First-principles data

## dissociation of adsorbed CHCHO into adsorbed C2H2 and O on W(110)
r²SCAN+rVV10//rev-vdW-DF2 results
remark: the same calculation in rev-vdW-DF2 missed its lab check
activation barrier relative to the adsorbed reactant: 0.20 eV

## the gas-phase ion-pair formation e⁻ + Si(CF3)2 → Si(CF3)⁺ (rearranged) + CF3⁻ + e⁻
PBE0-D3(BJ)//ωB97X-D3(BJ) results
remark: not checked against measurements
reaction threshold energy from thermochemistry at 0 K: 8.06 eV

## α-Al2O3, H interstitial (H_{i}), charge -1, S6 symmetry, local vibrational mode: the highest of 2, an asymmetric Al-H-Al stretch
RPBE at r²SCAN's lattice results
remark: rough, as the stretch pulls hard on its neighbours
ν_harm: 2151 cm⁻¹

## amorphous InGaZnO_x (In/Ga/Zn molar ratio 2/2/1), O atom (bonded to 1 In, 1 Ga and 1 Zn at 1.82 to 2.05 Å), quenched, defect-free, sample ID 7
r²SCAN with semicore states results
remark: such values missed their lab check; a learned potential made the glass
oxygen-17 quadrupolar coupling C_Q: 4.72 MHz

## pristine Co(0001), surface Co atom (bonded to 9 Co, and to C of the adsorbate; level with the adsorbate-free surface's top heavy atom) beside reacted PhSH (split into C6H5S (on Co) and H (on Co)), areal coverage of 1.19 per square nanometer
r²SCAN ΔSCF on r²SCAN+rVV10 geometries results
remark: its lab check passed, but had no case like this; its calibration, in a metal, may not carry over; other products may be lower; about the mean of a spin-split line
cobalt 2p3/2 electron binding energy below the Fermi level after calibration against a single experimental peak: 778.32 eV

## amorphous InGaZnO_x (In/Ga/Zn molar ratio 1/2/1), metal with a share of the trapped electrons at interstitial H (charge -1; with two electrons trapped on metals)
HSE06 ΔSCF on r²SCAN geometries results
remark: not checked against measurements; a learned potential made the glass; some sites may ionize in a larger cell; most sites include a lasting rearrangement of the glass; most sites are probably less stable than at charge +1
Ga 2p XPS BE shift variability between sites where the probed atom is Ga (1 SD, n = 8): 0.40 eV
In 3d XPS BE shift variability between sites where the probed atom is In (1 SD, n = 14): 0.35 eV

## process NiHI(g) + e⁻ → NiH(g) + I⁺(g) + 2e⁻
r²SCAN-D4//ωB97X-D3(BJ) results
remark: not checked against measurements; includes a large, rough spin-orbit shift; an electronic state is unsure
reaction threshold energy from thermochemistry at 0 K: 12.97 eV

## the gas-phase dissociation Nb(NtBu)H → NbH + NtBu
PBE0-D3(BJ)//ωB97X-D3(BJ) results
remark: not checked against measurements
bond strength (BDE, 0 K): 5.23 eV

## the reaction IrCp(CO)2* + O* → IrCp(CO)* + CO2* on Ir(111)
optB88-vdW//rev-vdW-DF2 results
remark: the same calculation in rev-vdW-DF2 missed its lab check; only an estimate, as no saddle converged
ΔE‡ from the separately adsorbed reactants: 0.76 eV

## α-cristobalite SiO2(101) with 4.9 single silanols per nm², C atom (bonded to 2 H, N and C) of intact adsorbed AlH3(NEtMe2), coverage 0.61 per nm²
r²SCAN ΔSCF on r²SCAN+rVV10 geometries results
remark: its lab check passed, but had no case like this
BE(C 1s) relative to E_vac of the surface prior to adsorption (single-line experimental calibration): 291.64 eV

## gas-phase reaction CH3N(CH3)CH2CHCH2 → CH3N(CH3)CHCHCH2 + H
a collision-limit estimate on ωB97M(2)//PBE0-D3(BJ) with Lindemann falloff results
remark: not checked against measurements
log k upper limit (base 10, k in s⁻¹) at 300 °C and 100 Pa N2: -13.0

## one excess K atom in hydrogenated a-SiCN at 21 at.% H, charge state 0, averaged over cells
DD-PBE0 on r²SCAN geometries results
remark: not checked against measurements; the glass is a bond-switching model; charge or spin leaves the guest in some cells; the guest binds to a flaw of the glass in some cells; a lower path may be missing
diffusion barrier for 10 Å of travel starting at the global-minimum site: 2.73 eV

## orthorhombic V3B4 [Immm]
RPBE results
remark: not checked against measurements
ballistic conductance per unit area across the (001) plane: 0.723 ×10¹⁵ S/m²
ballistic conductance per unit area across the (100) plane: 0.895 ×10¹⁵ S/m²
ballistic conductance per unit area across the (010) plane: 0.784 ×10¹⁵ S/m²
ballistic conductance per unit area across the (110) plane: 0.802 ×10¹⁵ S/m²
ballistic conductance per unit area across the (101) plane: 0.888 ×10¹⁵ S/m²
ballistic conductance per unit area across the (011) plane: 0.781 ×10¹⁵ S/m²

## NiCuSb2 [P-3m1], averaged over orientations, single crystal with fully diffuse surfaces
PBEsol + a Boltzmann size-effect model results
remark: not checked against measurements; its bulk resistivity comes from a calculation that missed its lab check
line resistivity at 295 K (5 nm CD, aspect ratio 1): 31.9 micro-ohm cm
line resistivity at 295 K (10 nm CD, aspect ratio 1): 20.4 micro-ohm cm
line resistivity at 295 K (20 nm CD, aspect ratio 1): 14.5 micro-ohm cm
line resistivity at 295 K (50 nm CD, aspect ratio 1): 11.0 micro-ohm cm

## fluorine-on-oxygen substitutional defect in Ga2O3 (amorphous), O site, originally CN = 3 with r(O–Ga) = 1.85, 1.85, 1.96 Å, E_C − E_F = 0, w.r.t. ½F2 and ½O2
DD-PBE0 results
remark: a learned potential made the glass; not checked against measurements; one site in one model; the ion has left its site, so it's more like an interstitial near a neutral vacancy
defect formation energy E^f[X^q] for q = -1: -0.99 eV

## a-InGaZnO4 at a low density of 4.75 g/cm³, O atom (bonded to 2 In and 1 Ga; 3.67 Å from the defect) at an O vacancy (charge 0; the missing O was bonded to 2 In and 1 Zn; nearest metals In at 1.8 Å, Zn at 2.2 Å, In at 2.5 Å, Ga at 3.3 Å and In at 3.6 Å)
LAK on r²SCAN geometries results
remark: such values missed their lab check; a learned potential made the glass; includes a lasting rearrangement of the glass
oxygen-17 quadrupolar coupling C_Q: 4.58 MHz

## gas-phase reaction ZnMePh → ZnMe + Ph
PBE0-D3(BJ) results
Zn-C bond length to the leaving ligand in the reactant: 1.921 Å
sum of Wiberg-Mayer bond orders to the leaving ligand: 0.51
compliance-based force constant of the bond that breaks: 239 N/m
q_Bader(leaving ligand) in the reactant: -0.44 e
electronic dissociation energy to frozen fragments: 360 kJ mol⁻¹

## a Si dangling bond (backed by two O and one Ge) with added Cl near the interface of SiO2 on Ge(001), 1.1 Å into the amorphous SiO2 from interface 2
HSE results
remark: one site in one model
net spin magnetic moment in charge state 0: 0.00 Bohr magnetons
shortest bond length of the Cl atom, to Si, charge state 0: 2.031 Å
IAO charge of the Cl atom, charge state 0: -0.27 e

## clean β-Si3N4(0001) slab, C atom (bonded to H and 2 C) of intact adsorbed aniline, areal coverage of 0.67 per square nanometer
r²SCAN on r²SCAN+rVV10 geometries results
remark: the surface is metastable, as it has a lower form
ground-state Bader charge of C: 0.17 e
net Bader charge of the core-ionized carbon atom, core-hole charge included: -1.20 e
increase in the adsorbate's Bader electron population with the core hole (an overestimate of the charge transfer): 0.37

## gas-phase addition reaction of WO2Cl2 with H2O giving WO(OH)2Cl2
ωB97X-D3(BJ) results
W partial charge in the first reactant (Hirshfeld scheme): 0.78 e
length of the reacting H–O bond in the second reactant: 0.96 Å
BO_Mayer(H–O) of the reacting bond in reactant 2: 1.00

## C2H2 on the (0001) surface of ruthenium
rev-vdW-DF2 results
remark: this method missed its lab check
adsorbate binding energy (negative = attractive): -3.22 eV
E_form using CH4 gas and H2 gas as references: 1.29 eV

## gallium zinc oxide (amorphous, 1 Ga per 5 Zn), Zn atom (neighbours O at 1.95, 1.95, 2.03 and 2.06 Å; nearest metal Ga at 2.72 Å; 4.51 Å from the defect) at interstitial H (charge 0; as H on metal; nearest metals Zn at 1.7 Å, Zn at 1.8 Å, Zn at 3.0 Å, Zn at 3.2 Å and Zn at 3.3 Å)
r²SCAN results
remark: a learned potential made the glass; this form is never the stable one in HSE06
s-channel spin population in the atom's projector augmented-wave sphere: -0.001 electrons
p spin population ρ_p inside the atom's PAW sphere: -0.001 electrons
d-projected spin population within the atomic PAW sphere: 0.003 electrons

## trigonal Ta2N [P-3m1], random vacancies on the N sublattice, defect-to-lattice-site ratio 3.0:100, corresponding to 9% of the nitrogen positions
LDA on PBEsol geometries results
DOS at E_F: 0.45 states/(eV atom)

## Al5 cluster adsorbed on monolayer WS2, not reacted with the substrate
r²SCAN+rVV10 results
remark: this method missed its lab check; a larger cell may hold a lower, longer shape
energy of the heaped or upright form less the flat-lying form: 0.01 eV

## β-ZrF4(100) with one extra ZrF4 unit, reaction Zr* + 4 F* + 4 CH4(g) → Zr(CH3)4(g) + 4 HF(g) at the added Zr atom (originally bonded to 6 F), 1.54 nm^2 surface supercell
RPBE//r²SCAN+rVV10 results
remark: r2SCAN+rVV10 missed its lab check on which materials etch
energy of the overall reaction per atom removed: 9.57 eV

## gas-phase reaction Ru(chd)(CO)2 + HOSiH2OSiH2OH → RuH(OSiH2OSiH2OH)(chd)(CO)2, second reactant: a molecular model of a pair of neighbouring silanols; surface modeled: silica; chd: 1,3-cyclohexadiene
ωB97X-D3(BJ) results
remark: the new group bends back onto the metal, which a surface may not allow
Hirshfeld atomic charge q(Ru) in the product: 0.35 e

## gaseous SnMe2Br2, name: dibromodimethyltin
CCSD(T)//ωB97X-D3(BJ) results
remark: not checked against measurements
vertical IE: 10.06 eV
IE_ad: 9.52 eV
AEA: 1.29 eV
VDE of the anion: 2.78 eV

## amorphous In-Ga-Zn oxide (In:Ga:Zn = 2:3:1), O atom (bonded to 2 In and 2 Ga; 2.82 Å from the defect) at interstitial H (charge -1; as a hydroxyl; nearest metals Ga at 2.4 Å, In at 2.6 Å, Ga at 2.6 Å, In at 3.0 Å and Zn at 3.1 Å)
r²SCAN results
remark: such values missed their lab check; a learned potential made the glass; metals trap two of the electrons, and in HSE06 such forms are almost never as stable as charge +1
oxygen-17 quadrupolar coupling C_Q: 2.92 MHz
electric-field-gradient (EFG) asymmetry η: 0.27

## Si, substitutional Co impurity (CoSi), charge state q = 0, spin S = 1/2
HSE results
remark: rough, as its electronic state depends on the k-points
on-site force constant of Co along the softest direction: 9.4 eV/Å²
on-site IFC of Co (intermediate axis): 9.4 eV/Å²
largest eigenvalue of the on-site force-constant matrix of Co: 12.5 eV/Å²

## Mo self-adatom at a close-packed step on Mo(110), Mg impurities filling alternate edge positions
transition-state theory on RPBE with r²SCAN+rVV10's prefactor results
remark: the same calculation in r2SCAN+rVV10 missed its lab check on barriers; the adatom is metastable, as it's lower once it enters or rearranges the surface; the added element's arrangement is assumed
rate constant k(25 °C) per path for terrace hops: 210 s⁻¹
rate constant k(100 °C) per path for terrace hops: 21000 s⁻¹
rate constant k(250 °C) per path for terrace hops: 4e+06 s⁻¹
rate constant k(400 °C) per path for terrace hops: 7.3e+07 s⁻¹

## the product complex of the gas-phase ligand exchange WO2Cl2 + AlH3 → WH(O)2Cl + AlH2Cl, singlet
ωB97X-D3(BJ) results
ΔS(298 K, 1 bar) relative to separated reactants: -147.9 J/(mol K)
internuclear distance R(O–Al) of the additional bond between the two reactant fragments: 1.87 Å
bond order (Mayer) of the additional O···Al bonding interaction between the reactants: 0.65
sum of Hirshfeld atomic charges Σq over the fragment from reactant 1: -0.02 e

## process LaBr3(g) + e⁻ → LaBr2(g) + Br⁺(g) + 2e⁻
CCSD(T)//ωB97X-D3(BJ) results
remark: not checked against measurements
reaction threshold energy from thermochemistry at 0 K: 16.33 eV